Calculated properties

Task: estimate the r2SCAN meta-GGA result for tetragonal Sc4AsS3 (space group I4/mmm, tetragonal).
Answer: electrical resistivity of a square nanowire 8 nm wide at room temperature (r2SCAN, with any SOC correction) 34.8 uOhm cm, τ_Drude (300 K, r2SCAN, SOC-corrected where applicable) 6.4 fs, phonon-limited resistivity at 77 K from the Ziman formula (r2SCAN, including any spin-orbit correction) 3.54 uOhm cm, plasma energy ħω_p (r2SCAN) 5.44 eV, temperature coefficient of the phonon-limited resistivity at room temperature (r2SCAN, with any spin-orbit correction) 0.370 % per K and resistivity anisotropy ρ_max/ρ_min (r2SCAN, with any spin-orbit correction) 1.03

Task: estimate the HSE06 hybrid DFT result for AuAsO4 (space group C2/c).
Answer: calculated electronic band gap 3.74 eV

Q: What does Boltzmann equation in r2SCAN+rVV10 give for Ba3ThTe7 (space group Imm2)?
A: The off-diagonal fraction κOD/κL at room temperature (BTE, r2SCAN) is 17.88 %, the ratio of κL in the most conductive direction to that in the least conductive at room temperature (Boltzmann transport, r²SCAN) is 1.39, the r2SCAN BTE phonon thermal conductivity κph in the direction of poorest heat conduction at room temperature is 0.57 W/(m K), the mean relative phonon linewidth at room temperature (BTE, r2SCAN) is 3.43 % and the average lattice thermal conductivity at room temperature from the Boltzmann transport equation with r2SCAN is 0.67 W/(m K).

Q: What does Boltzmann equation in r2SCAN give for HgCdS2 (space group P3m1)?
A: The off-diagonal fraction κOD/κL at room temperature (BTE, r2SCAN) is 5.00 %, the ratio of κL in the most conductive direction to that in the least conductive at room temperature (Boltzmann transport, r²SCAN) is 1.53, the r2SCAN BTE phonon thermal conductivity κph in the direction of poorest heat conduction at room temperature is 1.33 W/(m K), the mean relative phonon linewidth at room temperature (BTE, r2SCAN) is 4.50 %, the average lattice thermal conductivity at room temperature from the Boltzmann transport equation with r2SCAN is 1.80 W/(m K) and the r2SCAN orientationally averaged lattice thermal conductivity κ_lat for 20 nm grains at room temperature is 1 W/(m K).

Q: What does ensemble Monte Carlo (on r2SCAN's valleys corrected by HSE06) give for CuPt-ordered Ga0.5Al0.5As?
A: The (v_peak − vd(2E_peak))/v_peak for electrons is 28 %, the peak electron drift velocity is 1.56 10⁷ cm/s, the electric field to reach 90% of the maximum electron drift velocity is 4.5 kV/cm, the MC-simulated electron mobility μn along the applied field is 4800 cm²/Vs, the electric field at peak electron drift velocity is 6.4 kV/cm and the average carrier energy for electrons under a 100 kV/cm applied field is 0.480 eV.

Q: What does Boltzmann equation in the hybrid HSE06 give for triclinic SrMgFe(PO4)2 (space group P-1, triclinic) (temperature: 300) (remark: without scattering by spins)?
A: The orientationally averaged κph at room temperature from the BTE with HSE06 force constants is 1.11 W/(m K), the lattice contribution to the thermal conductivity at room temperature, minimized over direction (Boltzmann equation, HSE06 hybrid functional) is 0.88 W/(m K) and the highest-to-lowest directional ratio of lattice thermal conductivity κl at room temperature obtained by solving the BTE with HSE06 is 1.43.

Task: estimate the r2SCAN, for the best-conducting or the mean polarisation result for Ca4In3Ge4 (space group C2/m) (remark: above a zero of ε1 at 0.57 eV that is too damped to count).
Answer: lowest plasmon excitation energy (polarization-averaged or polarized along the best-conducting direction) 12.94 eV

Q: What does r2SCAN+rVV10 give for the (100) surface of Cs2AgSbCl6 double perovskite (space group Fm-3m)?
A: The surface energy σ is 0.27 J/m2.